Simulation summary

ZnCrPO5 in P-1, triclinic, neutral lithium interstitial, calculated in a cell of 32 atoms
functional: r2SCAN
remark: doubtful: the moment doesn't fit the electron count, so bands are partly filled on this k-mesh
net spin moment of the cell: 0.798 μB
largest spin moment on one atom: 2.960 μB